Simulation summary

We ran MACE-MPA-0 (machine-learned potential) on Na<sub>3</sub>LiH<sub>12</sub>Si<sub>8</sub>O<sub>24</sub> [P1, no. 1] and found that its polycrystalline shear wave velocity is 3.613 km/s and its Debye temperature derived from elastic moduli is 533.6 K.

When Pd<sub>6</sub>AgAlGa [Fmm2, no. 42] is calculated with r²SCAN, the polycrystalline shear wave velocity is 2.087 km/s and the Debye temperature derived from elastic moduli is 284.9 K.